{"compound": "Pd5Pt3Si4", "space_group": "I-42m, no. 121", "method": "MACE-MPA-0 (machine-learned potential)", "remark": "doubtful", "alloy formation enthalpy from the I4/mmm parent compounds Pt2Si and Pd2Si [meV/atom]": -13.39}